Relaxed structures from a DFT study of interstitial O near the interface of amorphous Al2O3 on bixbyite In2O3(001)

They can include metastable forms and reference structures, such as a clean host or a free molecule. Learned potentials proposed many of the starting structures, and made any amorphous part.

A periodic cell (Al44In48O139), relaxed in r2SCAN:
231
Lattice="10.1571 0 0 0 10.1571 0 0 0 26.5713" pbc="T T T"
O 9.735 3.18 0.072
O 5.942 3.868 0.259
O 2.023 4.545 0.274
O 3.904 9.494 0.356
In 2.684 7.797 0.954
In 0.111 4.971 1.102
In 7.606 7.75 1.133
In 0.221 9.826 1.065
In 5.312 0.611 1.238
In 7.997 2.628 1.169
In 2.683 2.793 1.258
In 5.241 5.561 1.341
O 6.322 9.114 2.136
O 9.362 1.218 2.151
O 1.207 6.45 2.159
O 4.148 4.084 2.284
O 3.966 6.875 2.424
O 1.728 9.187 2.423
O 3.681 1.36 2.544
O 8.768 4.128 2.528
O 6.783 6.354 2.542
O 9.075 8.654 2.471
O 6.529 1.759 2.631
O 1.364 3.647 2.696
In 7.838 0.118 3.344
In 2.632 5.257 3.367
In 9.988 2.691 3.733
In 0.48 7.777 3.664
In 5.535 7.804 3.704
In 4.923 2.706 3.768
In 2.673 0.17 3.999
In 7.793 5.235 4.074
O 6.443 3.695 4.843
O 9.103 6.822 4.816
O 4.007 8.753 4.789
O 8.744 1.28 4.892
O 1.362 1.713 4.853
O 3.655 4.154 4.945
O 1.717 6.376 4.911
O 6.798 9.21 4.877
O 1.252 9.125 5.219
O 4.108 1.355 5.28
O 9.204 4.045 5.298
O 6.32 6.455 5.255
In 0.157 0.503 6.243
In 2.669 7.796 6.239
In 7.756 7.788 6.232
In 5.224 9.986 6.232
In 2.695 2.714 6.252
In 7.774 2.705 6.252
In 5.221 4.915 6.263
In 0.152 5.601 6.25
O 6.335 1.375 7.201
O 1.268 4.058 7.222
O 4.096 6.456 7.212
O 9.186 9.126 7.193
O 1.72 1.289 7.598
O 6.796 4.136 7.574
O 8.728 6.371 7.572
O 6.409 8.763 7.64
O 3.639 9.222 7.564
O 9.116 1.733 7.66
O 4.026 3.676 7.699
O 1.336 6.831 7.67
In 7.754 0.174 8.421
In 2.68 5.253 8.452
In 0.499 2.711 8.778
In 5.569 2.712 8.798
In 4.862 7.805 8.769
In 9.946 7.793 8.783
In 2.674 0.173 9.127
In 7.767 5.255 9.11
O 6.414 6.834 9.847
O 4.012 1.738 9.942
O 9.111 3.669 9.876
O 1.326 8.767 9.903
O 6.788 1.286 9.958
O 1.712 4.133 9.997
O 3.633 6.391 9.976
O 8.719 9.221 9.953
O 6.367 4.071 10.32
O 9.189 6.442 10.346
O 4.086 9.157 10.333
O 1.245 1.369 10.371
In 5.19 0.537 11.343
In 7.782 2.715 11.292
In 0.133 4.881 11.312
In 5.245 5.613 11.291
In 2.678 7.826 11.313
In 7.723 7.799 11.295
In 0.117 10.001 11.325
In 2.675 2.684 11.359
O 4.137 4.036 12.174
O 6.279 9.137 12.245
O 1.23 6.433 12.336
O 9.172 1.373 12.387
O 6.419 1.819 12.648
O 8.746 4.122 12.645
O 6.797 6.37 12.614
O 4.024 6.878 12.692
O 9.092 8.77 12.66
O 1.678 9.19 12.675
O 1.35 3.651 12.761
O 3.62 1.304 12.853
In 7.667 0.133 13.446
In 2.727 5.272 13.377
In 0.399 7.73 13.81
In 4.917 2.738 13.869
In 9.985 2.73 13.927
In 5.511 7.747 13.941
In 7.861 5.312 14.157
In 2.565 0.061 14.293
O 3.81 4.251 14.813
O 8.91 6.984 14.879
O 6.973 8.962 14.9
O 4.154 9.029 15.013
O 1.061 1.409 15.08
O 6.706 3.57 15.093
O 8.678 1.127 15.21
O 5.8 1.232 15.207
O 2.104 6.287 15.226
O 9.329 4.168 15.336
O 6.094 6.146 15.258
O 1.105 8.9 15.453
Al 7.247 2 15.791
Al 7.999 8.074 15.96
Al 4.782 0.124 16.096
Al 10.134 0.173 16.096
O 3.346 1.157 16.259
Al 6.019 4.742 16.264
Al 3.045 4.929 16.276
O 1.592 3.869 16.417
Al 1.917 2.085 16.72
Al 0.048 4.781 16.716
Al 1.673 7.318 16.651
O 9.137 9.062 16.932
O 4.623 4.09 17.122
O 0.115 6.512 17.199
O 7.453 4.873 17.395
O 7.064 7.596 17.366
O 0.637 1.07 17.527
O 7.298 2.055 17.557
O 2.857 6.136 17.606
O 5.58 9.887 17.592
O 1.473 8.504 18.024
O 9.75 3.928 18.297
Al 7.992 3.469 18.41
Al 7.597 6.314 18.407
Al 9.876 8.126 18.363
O 2.454 2.761 18.456
Al 4.17 3.188 18.558
Al 5.86 8.284 18.585
Al 6.523 0.805 18.716
O 4.153 7.975 18.972
Al 0.774 0.691 19.262
Al 1.087 3.586 19.317
Al 2.624 8.714 19.341
O 5.025 1.808 19.377
Al 3.308 6.182 19.379
O 6.227 6.593 19.419
O 8.91 6.946 19.451
O 6.828 9.402 19.605
O 9.753 9.525 19.61
O 6.936 3.908 19.727
O 4.278 4.546 19.665
O 2.479 0.264 19.758
O 7.741 1.448 20.039
O 0.315 2.181 20.142
O 1.842 4.942 20.131
O 2.129 7.351 20.315
Al 5.947 5.316 20.605
Al 8.249 9.815 20.66
Al 3.951 1.002 20.762
Al 6.495 2.564 20.916
O 4.296 6.237 21.227
Al 8.572 6.774 21.253
Al 3.726 4.236 21.437
Al 9.248 2.25 21.514
O 3.123 2.469 21.506
Al 1.665 6.166 21.604
O 5.557 1.205 21.718
O 5.466 3.938 21.803
O 7.312 5.674 21.751
O 7.908 8.358 21.809
O 3.761 9.489 21.776
O 9.179 0.526 22.004
O 10.066 6.124 21.98
O 7.76 2.928 22.11
Al 3.997 7.705 22.189
O 0.141 3.375 22.438
O 2.419 4.669 22.578
Al 1.81 2.851 22.765
O 1.502 0.97 22.942
O 2.419 7.328 22.872
Al 6.986 4.24 23.093
Al 2.954 0.005 23.192
Al 0.008 0.078 23.389
Al 10.01 4.942 23.355
Al 6.964 8.259 23.36
Al 5.761 1.159 23.458
O 5.238 7.698 23.485
O 0.129 8.581 23.956
O 6.911 9.999 23.991
O 4.128 0.94 24.11
O 8.501 4.675 24.12
O 6.176 2.7 24.165
O 6.174 5.346 24.236
O 0.87 5.893 24.547
O 7.958 7.359 24.474
Al 1.787 7.704 24.545
O 1.616 3.172 24.555
O 2.538 9.343 24.642
O 9.489 1.067 24.762
Al 4.846 6.339 24.866
O 4 4.574 24.976
Al 2.271 4.875 25.14
Al 7.569 5.731 25.303
Al 7.934 0.363 25.377
Al 5.043 3.23 25.38
Al 9.472 7.789 25.4
O 3.168 6.828 25.502
Al 0.494 2.226 25.55
Al 3.224 0.46 25.751
O 5.988 6.719 26.326
O 0.911 8.104 26.322
O 8.628 9.168 26.313
O 4.128 2.014 26.389
O 1.593 1.136 26.507
O 6.985 1.199 26.542
O 7.316 4.291 26.532
O 8.883 6.394 26.558

A periodic cell (Al44In48O139), relaxed in r2SCAN:
231
Lattice="10.1571 0 0 0 10.1571 0 0 0 26.5713" pbc="T T T"
O 6.528 4.158 0.011
O 1.898 4.467 0.23
O 3.871 9.527 0.359
In 2.693 7.795 0.942
In 7.825 2.747 1.122
In 0.059 4.978 1.067
In 7.648 7.831 1.118
In 0.224 9.854 1.051
In 2.585 2.696 1.217
In 5.444 5.628 1.185
In 5.296 0.611 1.257
O 3.919 4.251 1.84
O 9.336 1.263 2.084
O 1.206 6.449 2.127
O 6.317 9.122 2.117
O 4.041 6.846 2.342
O 1.735 9.188 2.405
O 5.223 4.022 2.529
O 8.714 4.147 2.478
O 6.883 6.447 2.517
O 9.111 8.688 2.461
O 3.678 1.402 2.584
O 6.559 1.672 2.671
O 1.339 3.639 2.676
In 7.866 0.111 3.335
In 2.624 5.26 3.321
In 0.484 7.765 3.648
In 9.961 2.67 3.685
In 5.542 7.786 3.663
In 5.015 2.512 3.936
In 2.663 0.147 3.997
In 7.762 5.219 4.052
O 1.351 1.695 4.829
O 3.66 4.095 4.848
O 9.108 6.808 4.796
O 4.012 8.723 4.768
O 8.76 1.261 4.892
O 6.489 3.641 4.924
O 1.73 6.356 4.887
O 6.804 9.185 4.864
O 6.315 6.423 5.226
O 1.254 9.1 5.21
O 9.217 4.035 5.254
O 4.067 1.277 5.357
In 0.162 0.483 6.234
In 2.658 2.716 6.22
In 5.218 4.885 6.234
In 0.15 5.587 6.224
In 2.677 7.771 6.222
In 7.761 7.763 6.212
In 5.24 9.923 6.247
In 7.82 2.699 6.285
O 6.346 1.344 7.191
O 1.257 4.047 7.212
O 4.1 6.425 7.194
O 9.185 9.109 7.183
O 1.719 1.276 7.587
O 6.795 4.122 7.593
O 8.73 6.35 7.558
O 1.338 6.812 7.65
O 6.418 8.72 7.64
O 3.64 9.182 7.563
O 9.129 1.71 7.671
O 4.02 3.654 7.654
In 7.753 0.151 8.417
In 2.682 5.236 8.437
In 0.507 2.696 8.781
In 5.568 2.697 8.78
In 4.86 7.776 8.768
In 9.95 7.776 8.769
In 2.678 0.16 9.113
In 7.766 5.244 9.11
O 6.789 1.273 9.95
O 4.013 1.731 9.928
O 9.116 3.658 9.874
O 6.414 6.82 9.85
O 1.327 8.754 9.892
O 8.723 9.204 9.945
O 1.717 4.122 9.987
O 3.63 6.374 9.968
O 6.362 4.056 10.32
O 9.191 6.431 10.337
O 4.087 9.147 10.326
O 1.254 1.355 10.366
In 5.191 0.53 11.335
In 7.78 2.706 11.285
In 0.135 4.873 11.307
In 5.247 5.601 11.292
In 2.678 7.817 11.306
In 7.726 7.79 11.291
In 0.118 9.99 11.315
In 2.679 2.675 11.355
O 4.133 4.03 12.173
O 6.28 9.131 12.237
O 1.229 6.427 12.334
O 9.174 1.367 12.377
O 6.417 1.813 12.643
O 8.745 4.118 12.641
O 6.798 6.366 12.612
O 4.024 6.872 12.686
O 9.094 8.764 12.652
O 1.679 9.184 12.668
O 3.62 1.299 12.846
O 1.35 3.645 12.752
In 7.669 0.13 13.436
In 2.725 5.269 13.377
In 0.4 7.731 13.808
In 4.916 2.738 13.864
In 9.981 2.729 13.921
In 5.509 7.749 13.935
In 7.863 5.312 14.154
In 2.559 0.062 14.287
O 3.806 4.25 14.81
O 8.91 6.986 14.875
O 6.973 8.966 14.891
O 4.152 9.036 15.006
O 1.059 1.414 15.076
O 6.707 3.575 15.086
O 8.676 1.132 15.2
O 5.795 1.24 15.205
O 2.115 6.296 15.231
O 9.331 4.169 15.335
O 6.093 6.151 15.254
O 1.102 8.907 15.448
Al 7.245 2.004 15.784
Al 7.998 8.08 15.953
Al 4.773 0.134 16.091
Al 10.132 0.181 16.092
O 3.339 1.165 16.261
Al 6.023 4.747 16.259
Al 3.047 4.937 16.277
O 1.592 3.878 16.41
Al 1.912 2.097 16.72
Al 0.048 4.786 16.716
Al 1.67 7.321 16.656
O 9.133 9.071 16.925
O 4.624 4.098 17.115
O 0.111 6.517 17.195
O 7.461 4.881 17.387
O 7.062 7.606 17.357
O 0.626 1.087 17.526
O 7.299 2.062 17.549
O 2.852 6.138 17.62
O 5.573 9.895 17.584
O 1.464 8.511 18.023
O 9.757 3.943 18.307
Al 7.996 3.475 18.405
Al 7.593 6.324 18.399
Al 9.867 8.14 18.36
O 2.447 2.782 18.458
Al 4.167 3.203 18.553
Al 5.853 8.296 18.575
Al 6.513 0.814 18.709
O 4.141 7.999 18.977
Al 0.757 0.712 19.263
Al 1.09 3.599 19.338
Al 2.603 8.728 19.347
O 5.014 1.818 19.37
Al 3.34 6.218 19.386
O 6.21 6.598 19.394
O 8.903 6.959 19.446
O 4.28 4.568 19.649
O 6.818 9.409 19.596
O 9.742 9.541 19.605
O 2.46 0.281 19.75
O 6.926 3.911 19.71
O 7.722 1.452 20.029
O 0.303 2.2 20.155
O 1.867 4.911 20.215
O 2.114 7.347 20.31
Al 5.943 5.32 20.586
Al 8.237 9.837 20.653
Al 3.933 1.024 20.759
Al 6.486 2.571 20.904
O 4.29 6.266 21.208
Al 8.568 6.793 21.249
Al 3.7 4.254 21.416
Al 9.253 2.275 21.538
O 3.102 2.491 21.493
Al 1.662 6.177 21.633
O 5.537 1.23 21.723
O 7.317 5.676 21.717
O 5.45 3.95 21.778
O 7.899 8.38 21.793
O 3.735 9.514 21.757
O 9.169 0.546 22.004
O 10.055 6.136 21.996
O 7.751 2.947 22.098
Al 3.988 7.737 22.165
O 0.138 3.405 22.47
O 2.476 4.688 22.657
Al 1.816 2.869 22.781
O 1.493 0.985 22.923
O 2.415 7.358 22.867
Al 6.94 4.249 23.07
Al 2.937 0.014 23.189
Al 6.952 8.307 23.341
Al 0.005 0.096 23.385
Al 9.956 4.967 23.387
Al 5.738 1.211 23.468
O 5.219 7.768 23.46
O 0.129 8.596 23.944
O 6.902 10.041 23.981
O 4.113 0.948 24.105
O 6.123 5.423 24.132
O 6.161 2.754 24.158
O 8.436 4.674 24.155
O 7.972 7.375 24.412
Al 1.771 7.73 24.541
O 1.635 3.163 24.562
O 0.858 5.894 24.551
O 2.513 9.377 24.652
O 9.486 1.085 24.756
Al 4.824 6.399 24.833
Al 2.306 4.866 25.138
O 4.085 4.624 25.22
Al 7.483 5.783 25.258
Al 7.924 0.396 25.368
Al 9.457 7.785 25.37
Al 0.441 2.289 25.548
O 3.146 6.856 25.472
Al 5.259 3.337 25.553
Al 3.259 0.504 25.726
O 6.039 6.852 26.2
O 0.881 8.1 26.323
O 8.626 9.184 26.281
O 4.225 2.049 26.431
O 1.582 1.188 26.495
O 6.946 1.218 26.521
O 8.797 6.364 26.533
O 9.557 3.234 26.555

A periodic cell (Al44In48O139), relaxed in r2SCAN:
231
Lattice="10.1571 0 0 0 10.1571 0 0 0 26.5713" pbc="T T T"
O 8.894 6.389 0.01
O 9.579 3.16 0.074
O 7.015 4.448 0.245
O 1.941 4.605 0.168
O 3.724 9.195 0.601
In 7.793 2.719 1.119
In 2.82 2.92 1.146
In 0.048 4.91 1.091
In 2.523 7.573 1.143
In 7.585 7.724 1.143
In 5.396 5.386 1.192
In 0.078 9.824 1.164
In 5.203 0.457 1.284
O 9.204 1.239 2.139
O 1.105 6.371 2.235
O 6.284 9.07 2.162
O 4.277 4.002 2.273
O 3.969 6.667 2.402
O 3.608 1.33 2.521
O 9.005 8.631 2.522
O 1.598 9.135 2.479
O 6.437 1.718 2.596
O 1.406 3.593 2.617
O 8.767 4.099 2.559
O 6.77 6.346 2.564
In 7.756 0.121 3.363
In 2.644 5.181 3.388
In 9.971 2.662 3.678
In 0.41 7.744 3.732
In 5.483 7.709 3.682
In 4.897 2.635 3.785
In 2.622 0.14 3.989
In 7.765 5.198 4.076
O 1.319 1.693 4.841
O 3.963 8.697 4.752
O 8.715 1.25 4.896
O 6.421 3.644 4.851
O 3.634 4.094 4.946
O 1.697 6.325 4.921
O 9.065 6.781 4.854
O 6.746 9.164 4.881
O 4.062 1.298 5.281
O 9.194 4.006 5.299
O 6.291 6.407 5.272
O 1.226 9.096 5.255
In 0.12 0.481 6.242
In 2.648 7.755 6.236
In 7.715 7.754 6.241
In 5.197 9.939 6.222
In 2.662 2.671 6.255
In 7.762 2.676 6.252
In 5.204 4.869 6.267
In 0.127 5.555 6.264
O 6.309 1.34 7.195
O 1.253 4.022 7.233
O 4.077 6.417 7.215
O 9.152 9.098 7.194
O 1.694 1.256 7.598
O 6.783 4.103 7.584
O 8.707 6.345 7.585
O 6.382 8.733 7.649
O 3.619 9.185 7.557
O 9.094 1.706 7.671
O 4.006 3.638 7.696
O 1.316 6.795 7.678
In 7.728 0.147 8.418
In 2.666 5.224 8.453
In 0.481 2.683 8.783
In 5.558 2.685 8.794
In 4.841 7.773 8.768
In 9.929 7.773 8.779
In 2.663 0.149 9.12
In 7.751 5.232 9.116
O 3.999 1.717 9.941
O 9.103 3.654 9.883
O 6.4 6.815 9.853
O 1.312 8.748 9.901
O 6.777 1.267 9.96
O 1.7 4.113 10.002
O 3.617 6.368 9.982
O 8.705 9.205 9.954
O 6.355 4.051 10.325
O 4.076 9.139 10.331
O 1.239 1.352 10.372
O 9.177 6.427 10.354
In 5.181 0.522 11.339
In 7.775 2.701 11.291
In 0.129 4.872 11.311
In 5.239 5.601 11.294
In 2.668 7.812 11.311
In 7.712 7.788 11.292
In 0.105 9.989 11.317
In 2.668 2.67 11.356
O 4.128 4.026 12.171
O 1.222 6.424 12.347
O 6.27 9.128 12.251
O 9.168 1.365 12.386
O 6.413 1.809 12.648
O 6.793 6.363 12.619
O 8.746 4.112 12.651
O 4.021 6.874 12.695
O 9.081 8.764 12.659
O 1.675 9.187 12.67
O 1.35 3.644 12.762
O 3.621 1.297 12.852
In 7.663 0.13 13.444
In 2.725 5.264 13.376
In 0.392 7.739 13.803
In 4.917 2.74 13.863
In 9.984 2.729 13.926
In 5.506 7.75 13.941
In 7.876 5.319 14.153
In 2.568 0.061 14.286
O 3.819 4.254 14.809
O 8.918 6.986 14.891
O 6.97 8.968 14.905
O 4.159 9.041 15.027
O 1.072 1.418 15.074
O 6.717 3.59 15.076
O 8.686 1.134 15.206
O 5.812 1.25 15.21
O 2.151 6.303 15.232
O 6.117 6.171 15.269
O 9.341 4.168 15.353
O 1.111 8.908 15.439
Al 7.262 2.025 15.776
Al 7.992 8.075 15.963
Al 4.79 0.147 16.099
Al 10.143 0.179 16.088
O 3.356 1.18 16.262
Al 6.047 4.758 16.258
Al 3.07 4.957 16.273
O 1.614 3.893 16.415
Al 1.705 7.337 16.639
Al 1.928 2.11 16.71
Al 0.067 4.79 16.728
O 9.144 9.063 16.923
O 4.641 4.133 17.113
O 0.155 6.525 17.199
O 7.473 4.886 17.398
O 7.061 7.613 17.383
O 0.646 1.092 17.513
O 7.31 2.101 17.539
O 2.893 6.162 17.625
O 5.593 9.926 17.602
O 1.491 8.538 17.989
O 9.784 3.961 18.334
Al 9.898 8.108 18.336
Al 8.023 3.483 18.435
Al 7.571 6.316 18.424
O 2.469 2.8 18.461
Al 4.178 3.252 18.546
Al 5.889 8.343 18.599
Al 6.546 0.867 18.698
O 4.176 8.034 19.001
Al 0.794 0.7 19.238
O 5.051 1.889 19.343
Al 2.611 8.727 19.322
Al 1.114 3.586 19.366
Al 3.411 6.263 19.381
O 8.914 6.934 19.433
O 6.231 6.653 19.463
O 6.88 9.478 19.593
O 9.792 9.518 19.586
O 2.5 0.277 19.735
O 6.967 4.007 19.738
O 4.303 4.609 19.66
O 7.82 1.57 19.983
O 0.34 2.166 20.136
O 2.101 7.321 20.242
O 1.916 4.854 20.301
Al 8.315 9.813 20.632
Al 3.943 1.034 20.747
Al 5.923 5.373 20.659
Al 6.475 2.646 20.852
O 4.288 6.312 21.231
Al 8.564 6.754 21.228
Al 9.183 2.269 21.44
Al 3.635 4.253 21.418
O 3.078 2.478 21.502
O 5.628 1.2 21.571
Al 1.642 6.198 21.61
O 5.409 3.959 21.803
O 7.279 5.713 21.812
O 7.974 8.364 21.763
O 3.753 9.578 21.819
O 9.202 0.55 21.971
O 10.042 6.11 21.966
O 7.69 2.912 22.126
Al 3.986 7.793 22.185
O 0.082 3.416 22.348
O 2.444 4.671 22.738
Al 1.727 2.865 22.78
O 2.384 7.392 22.796
O 1.528 1.002 23.06
Al 6.886 4.216 23.184
Al 3.075 0.172 23.278
Al 6.015 1.199 23.261
Al 7.07 8.248 23.318
Al 10.153 0.115 23.394
Al 9.908 4.931 23.365
O 5.298 7.822 23.432
O 4.335 1.195 23.914
O 7.001 9.987 23.915
O 0.185 8.639 23.985
O 6.291 2.673 24.192
O 8.414 4.625 24.181
O 6.046 5.372 24.305
O 1.356 3.221 24.538
O 0.764 5.965 24.504
O 7.988 7.304 24.457
Al 1.82 7.696 24.495
O 2.752 9.314 24.636
O 9.387 1.08 24.728
O 3.802 3.988 24.841
Al 4.996 6.657 24.839
Al 2.211 4.908 24.989
Al 4.802 2.511 25.131
O 3.236 6.571 25.198
Al 7.892 0.331 25.4
Al 7.506 5.612 25.44
Al 9.515 7.709 25.375
Al 0.347 2.212 25.568
Al 2.855 0.102 26.121
O 4.48 3.995 26.191
O 5.987 6.918 26.338
O 1.029 8.042 26.262
O 8.654 9.14 26.313
O 3.929 1.536 26.384
O 1.348 1.006 26.526
O 6.816 1.144 26.498

A periodic cell (Al44In48O139), relaxed in r2SCAN:
231
Lattice="10.1571 0 0 0 10.1571 0 0 0 26.5713" pbc="T T T"
O 9.626 3.241 0.004
O 8.813 6.351 0.006
O 1.95 4.493 0.274
O 3.905 9.588 0.305
O 4.586 2.621 0.461
In 2.695 7.827 0.935
In 7.881 2.735 1.105
In 0.086 4.997 1.107
In 7.575 7.776 1.138
In 0.201 9.842 1.065
In 5.308 0.62 1.276
In 5.334 5.454 1.255
In 2.635 2.821 1.355
O 9.328 1.266 2.096
O 1.213 6.473 2.144
O 6.303 9.132 2.147
O 4.01 6.868 2.33
O 4.206 4.147 2.356
O 1.723 9.199 2.403
O 8.726 4.155 2.489
O 6.782 6.361 2.527
O 9.063 8.681 2.467
O 3.64 1.362 2.587
O 6.518 1.786 2.65
O 1.341 3.716 2.748
In 7.827 0.148 3.331
In 2.67 5.322 3.363
In 0.469 7.788 3.65
In 9.953 2.7 3.708
In 5.512 7.789 3.679
In 4.912 2.707 3.802
In 2.649 0.17 4.018
In 7.774 5.249 4.07
O 1.335 1.727 4.845
O 9.096 6.832 4.804
O 3.993 8.746 4.777
O 8.73 1.292 4.882
O 6.435 3.706 4.854
O 1.713 6.399 4.903
O 6.785 9.216 4.862
O 3.635 4.167 4.961
O 6.304 6.463 5.246
O 1.233 9.133 5.213
O 4.088 1.357 5.302
O 9.189 4.057 5.274
In 0.141 0.516 6.237
In 0.143 5.608 6.236
In 2.658 7.806 6.24
In 7.745 7.8 6.218
In 5.221 9.985 6.223
In 2.671 2.726 6.25
In 7.765 2.718 6.251
In 5.209 4.924 6.268
O 6.328 1.381 7.195
O 1.248 4.069 7.221
O 4.085 6.464 7.213
O 9.175 9.136 7.186
O 1.705 1.296 7.595
O 6.786 4.144 7.576
O 8.717 6.379 7.56
O 6.4 8.767 7.634
O 3.632 9.229 7.558
O 9.104 1.744 7.654
O 4.011 3.683 7.704
O 1.325 6.837 7.663
In 7.743 0.181 8.416
In 2.668 5.26 8.451
In 0.489 2.717 8.778
In 5.559 2.718 8.795
In 4.855 7.811 8.767
In 9.936 7.801 8.774
In 2.666 0.18 9.121
In 7.761 5.262 9.105
O 6.407 6.84 9.844
O 4.005 1.741 9.939
O 9.103 3.676 9.874
O 1.319 8.771 9.898
O 8.711 9.226 9.947
O 6.78 1.292 9.954
O 1.704 4.138 9.995
O 3.624 6.397 9.975
O 6.362 4.077 10.317
O 9.184 6.447 10.339
O 4.079 9.162 10.329
O 1.238 1.374 10.368
In 5.184 0.541 11.34
In 7.776 2.72 11.289
In 0.127 4.887 11.31
In 5.239 5.618 11.288
In 2.672 7.831 11.31
In 7.718 7.803 11.29
In 0.111 10.005 11.32
In 2.67 2.688 11.356
O 4.131 4.04 12.168
O 6.274 9.14 12.242
O 1.224 6.438 12.337
O 9.167 1.377 12.383
O 6.414 1.822 12.644
O 8.744 4.126 12.643
O 6.794 6.374 12.611
O 4.02 6.882 12.69
O 9.088 8.773 12.654
O 1.673 9.195 12.673
O 3.615 1.307 12.849
O 1.345 3.655 12.757
In 7.663 0.134 13.442
In 2.722 5.277 13.375
In 0.396 7.739 13.81
In 4.913 2.742 13.864
In 9.984 2.731 13.924
In 5.51 7.748 13.938
In 7.863 5.316 14.153
In 2.563 0.063 14.291
O 3.799 4.247 14.804
O 8.913 6.986 14.879
O 6.976 8.961 14.898
O 4.153 9.032 15.006
O 1.059 1.41 15.079
O 6.708 3.573 15.082
O 8.678 1.126 15.203
O 5.798 1.233 15.2
O 2.115 6.293 15.234
O 9.33 4.167 15.336
O 6.095 6.147 15.256
O 1.104 8.902 15.457
Al 7.246 2.002 15.778
Al 8.002 8.076 15.961
Al 4.781 0.125 16.091
Al 10.133 0.174 16.096
O 3.346 1.159 16.259
Al 6.033 4.743 16.262
Al 3.046 4.928 16.272
O 1.591 3.868 16.408
Al 1.916 2.087 16.717
Al 0.05 4.779 16.718
Al 1.671 7.315 16.662
O 9.137 9.065 16.938
O 4.63 4.092 17.107
O 0.11 6.51 17.203
O 7.474 4.871 17.385
O 7.073 7.59 17.365
O 0.632 1.076 17.528
O 7.299 2.055 17.541
O 2.844 6.118 17.62
O 5.583 9.875 17.582
O 1.475 8.5 18.038
O 9.766 3.927 18.309
O 2.458 2.769 18.449
Al 8.006 3.458 18.402
Al 7.609 6.308 18.406
Al 9.876 8.128 18.372
Al 4.178 3.186 18.539
Al 5.861 8.277 18.58
Al 6.527 0.796 18.701
O 4.149 7.963 18.968
Al 0.774 0.688 19.261
Al 1.102 3.577 19.332
O 5.026 1.803 19.351
Al 3.34 6.192 19.377
O 6.23 6.587 19.409
Al 2.623 8.707 19.368
O 8.915 6.941 19.462
O 4.29 4.549 19.64
O 6.824 9.393 19.602
O 9.753 9.526 19.623
O 2.478 0.269 19.744
O 6.935 3.913 19.701
O 7.741 1.441 20.001
O 0.328 2.177 20.157
O 1.878 4.879 20.22
O 2.117 7.311 20.305
Al 5.951 5.302 20.584
Al 3.973 1.002 20.745
Al 8.238 9.826 20.661
Al 6.521 2.561 20.89
O 4.301 6.227 21.21
Al 8.578 6.776 21.263
Al 3.717 4.227 21.407
Al 9.299 2.258 21.543
O 3.132 2.462 21.492
Al 1.674 6.147 21.63
O 5.587 1.2 21.69
O 3.752 9.427 21.679
O 5.472 3.93 21.772
O 7.304 5.683 21.754
O 7.91 8.36 21.813
O 9.15 0.538 22.026
O 7.811 2.984 22.037
O 10.066 6.106 22.006
Al 4.016 7.68 22.173
O 0.176 3.379 22.486
O 2.503 4.661 22.659
Al 1.848 2.83 22.782
O 1.477 0.942 22.874
O 2.419 7.354 22.868
Al 6.996 4.247 23.044
Al 2.881 10.053 23.088
Al 10.151 0.065 23.403
Al 5.752 1.164 23.443
Al 9.986 4.936 23.396
Al 6.971 8.269 23.365
O 5.242 7.694 23.482
O 4.12 0.763 23.935
O 0.065 8.546 23.944
O 6.922 10.005 23.99
O 6.261 2.716 24.079
O 8.464 4.661 24.162
O 6.112 5.286 24.241
O 7.919 7.313 24.476
O 1.666 3.135 24.569
O 0.898 5.857 24.56
Al 1.739 7.686 24.55
O 2.403 9.367 24.606
O 9.523 1.052 24.804
Al 4.834 6.419 24.899
Al 2.307 4.813 25.153
O 4.08 4.69 25.277
Al 7.928 0.378 25.382
Al 5.418 3.524 25.393
Al 7.501 5.689 25.357
Al 9.414 7.777 25.406
O 3.16 6.937 25.501
Al 3.212 0.438 25.622
Al 0.498 2.261 25.588
O 4.278 1.983 25.725
O 5.99 6.787 26.311
O 0.856 8.099 26.329
O 8.586 9.158 26.31
O 1.665 1.218 26.534
O 6.966 1.211 26.536
O 6.688 4.235 26.561
